Computed values

According to r²SCAN, chlorine substituting for oxygen in amorphous InGaZnO₄ generated with a cooling rate of 3 K/ps (averaged across sites) (remark: a learned potential made the glass; not checked against measurements) has an O vacancy filling energy relative to ½Cl₂ (q = 0 empty, q = +1 filled, E_F at the CBM, negative if exothermic) of -2.10 eV and an O vacancy filling energy relative to ½Cl₂ (q = +2 empty, q = +1 filled, E_F at the CBM, negative if exothermic) of -1.77 eV.